Calculated properties

DD-PBE0 predicts that an O vacancy with one H inside, in amorphous GaSnO (cation ratio Ga:Sn = 1:1) (Fermi level at Ec, μ referenced to ½E[O2] and ½E[H2]) (remark: a learned potential made the glass; not checked against measurements; some of its traps are shallow in r2SCAN, and may ionise in a larger cell; at some sites another trap is over 1 eV lower) has a formation energy standard deviation among defect sites, charge -1 of 0.69 eV.